Calculated properties

cubic Y₂O₃, germanium–zirconium complex (Ge(Y)–Zr(Y)), charge -2, on the Y site with 6 O at 2.25 to 2.33 Å and the Y site with 6 O at 2.28 Å, atom: Ge with 2 O at 1.99 to 2.04 Å, part of the defect by r2SCAN ΔSCF (remark: such values missed their lab check) => core-level Ge 2p binding-energy shift (relative to Ge on Y's site at charge +1) -3.92 eV, initial-state part of the Ge 2p shift (relative to Ge on Y's site at charge +1) -3.20 eV, final-state (screening) part of the Ge 2p shift (relative to Ge on Y's site at charge +1) -0.72 eV
alpha-Al2O3 (R-3c), Mg on Al's site next to Mg on Al's site, in its lowest form at each charge by DD-r2SCAN (remark: the spin is unsure; not checked against measurements) => transition level above valence band (+1/0) 1.11 eV, pressure coefficient of the transition level's height above the valence band (+1/0) -10 meV/GPa, pressure coefficient of the transition level's depth below the conduction band (+1/0) 60 meV/GPa
gaseous InMe2(iPr-amd), name: (N,N'-diisopropylacetamidinato)dimethylindium by binary-encounter-Bethe (BEB) theory on G0W0 levels//ωB97X-D3(BJ) (remark: not checked against measurements) => total electron-impact ionization cross section at 50 eV 36.8 Å², total electron-impact ionization cross section at 70 eV 38.9 Å², total electron-impact ionization cross section at 100 eV 37.8 Å², total electron-impact ionization cross section at 200 eV 30.0 Å², total electron-impact ionization cross section at 500 eV 17.7 Å², total electron-impact ionization cross section at 1000 eV 10.8 Å²
Sb_5/TaC(100) (clean surface), unreacted with the surface by r2SCAN+rVV10 (remark: this method missed its lab check) => energy of the heaped or upright form less the flat-lying form 0.53 eV
elementary step RhCl(CO)₂* + Si* ⟶ Rh(CO)₂* + SiCl* on Si-precovered Rh(211) at 3.7 Si per nm², 1.07 nm² cell by r2SCAN+rVV10//rev-vdW-DF2 (remark: the same calculation in rev-vdW-DF2 missed its lab check on clean surfaces' barriers; the slab's lower magnetic state isn't used; the clean surface's value is doubtful) => energy of the transition state less that on the clean surface, both relative to the gas -0.33 eV
HfO₂ (Pca2₁, #29), aluminum–vacancy complex (Al(Hf)–V(O)), charge +2, spin 1/2, on the O site with 4 Hf at a mean 2.18 Å, about C1 symmetry, nucleus: O with 1 Al at 1.93 Å and 2 Hf at 2.32 to 2.50 Å, with the most spin by hybrid DFT (HSE06) (remark: the electron may be partly the host's own) => net p spin on the atom (in its PAW sphere) 0.621 electrons
hexagonal GaN, indium–lithium complex (In(Ga)–Li(Ga)), charge -1, spin 1/2, about Cs symmetry, nucleus: Ga with 4 N at 1.93 to 1.97 Å, 1.94 Å from the atom with the most spin by PBEsol on HSE06 geometries => quadrupole coupling eQVzz/h of ⁶⁹Ga 14.5 MHz, net spin on the atom (in its Voronoi cell) -0.004 electrons
CH3NC(CH3)NCH2 adsorbed on Al/Ru-terminated RuAl(110) by r2SCAN+rVV10//rev-vdW-DF2 (remark: the same calculation in rev-vdW-DF2 missed its lab check; the slab's lower magnetic state isn't used) => adsorption energy (negative if bound) -3.53 eV, formation energy (against CH4(g), NH3(g) and H2(g)) 3.39 eV
Si(100)-(2×1), with one Cl on each dimer atom, etch step (*O)2(*SiCl)SiCl → the surface without it + SiCl2(g) (SiCl2 leaving, with its neighbour's Cl; O inserted in two of its back bonds), 1.18 nm² cell by HSE06-D3(BJ)//r2SCAN+rVV10 (remark: r2SCAN+rVV10 missed its lab check on desorption; for the first to leave a perfect terrace; other bonds change too) => reaction energy (to the separated products) 3.89 eV
gaseous Hf(MeCp)(NMe2)2, name: bis(dimethylamido)(methylcyclopentadienyl)hafnium by G0W0@ωB97X-D3(BJ)//ωB97X-D3(BJ) (remark: not checked against measurements) => binding energy of occupied level 7 (counted from the highest, with levels of like energy grouped) 12.5 eV, binding energy of occupied level 8 (counted from the highest, with levels of like energy grouped) 12.7 eV, binding energy of occupied level 9 (counted from the highest, with levels of like energy grouped) 12.8 eV, binding energy of occupied level 10 (counted from the highest, with levels of like energy grouped) 13.3 eV, binding energy of occupied level 11 (counted from the highest, with levels of like energy grouped) 13.5 eV, binding energy of occupied level 12 (counted from the highest, with levels of like energy grouped) 14.5 eV
hydroxyl-terminated hexagonal La₂O₃(0001) with a surface OH density of 10.0 nm⁻², adsorbed product of the step O-H* + Ta(NtBu)(NEt2)3 → O-Ta(NtBu)(NEt2)2* + HNEt2, coverage 0.83 per nm² by r2SCAN on r2SCAN+rVV10 geometries (remark: one of several forms of this termination; the surface is metastable, as it has a lower form; the product may have lower forms) => shift of the vacuum level by the adsorbate (relative to the adsorbate-free surface) 0.61 eV
non-crystalline In₂O₃, In atom (bonded to 5 O; 3.37 Å from the defect) at an O vacancy (charge +2; the missing O was bonded to 3 In; nearest metals In at 2.3 Å, In at 2.4 Å, In at 3.3 Å, In at 3.4 Å and In at 4.0 Å) by DFT (r2SCAN) (remark: not checked against measurements; a learned potential made the glass; includes a lasting rearrangement of the glass; without the cell's charged background, about 0.2 eV higher per unit of positive charge; with the core hole its sign may differ) => initial-state In 1s binding-energy shift (relative to its element's mean in the defect-free film) 0.01 eV, initial-state In 1s binding-energy shift (relative to the same atom without the defect) -0.11 eV
O_i point defect near the interface of a-HfO₂ on a-InGaZn₄O₇, 0.3 Å into the amorphous HfO2 from interface 2, bonded to 1 O at charge +2, bonded to 1 Hf + 1 In + 1 Zn at charge -2, Fermi level at the VBM of amorphous InGaZn4O7, against O2 molecules by DFT (r2SCAN) (remark: one site in one model; the defect moves or rebonds away from this site; not converged with the cell's size; not checked against measurements) => formation energy (charge 0) 0.70 eV
hydroxylated wurtzite ZnO(101̄0) slab with surface densities of 3.0 terminal OH, 3.0 bridging OH and 3.0 H₂O per nm², N atom (in C4H13N2Si; bonded to 2 C and Si) of the adsorbed product of the step O-H* + SiH(NMe2)3 → O-SiH(NMe2)2* + HNMe2, coverage 0.75 per nm² by HSE06 ΔSCF on r2SCAN+rVV10 geometries (remark: its lab check passed, but had no case like this; the product may have lower forms) => core-level N 1s binding energy (from the vacuum level of the adsorbate-free surface, calibrated to one measured line) 403.34 eV
HfSiO4 (I41/amd), Si on Hf's site next to Si on Hf's site, charge +1, spin 1/2, about C1 symmetry, nucleus: O with 1 Si at 1.63 Å and 2 Hf at 2.12 to 2.28 Å, 2.8 Å from the atom with the most spin by PBEsol on HSE06 geometries => isotropic ¹⁷O hyperfine coupling a -2.92 MHz, axial ¹⁷O hyperfine coupling b (A∥ = a + 2b) -5.36 MHz, quadrupole coupling eQVzz/h of ¹⁷O 2.46 MHz, net spin on the atom (in its Voronoi cell) 0.032 electrons
TiN(111) with a full NH adlayer extending the nitrogen sublattice, surface N atom (bonded to 3 Ti, and to Al of the adsorbate; level with the adsorbate-free surface's top heavy atom) beside intact adsorbed AlMe2Cl, coverage 1.08 per nm² by r2SCAN+rVV10 (remark: an idealized termination; a bond of the surface opens) => bond length N-Ti 2.01 Å, bond length N-Al (to the adsorbate) 1.93 Å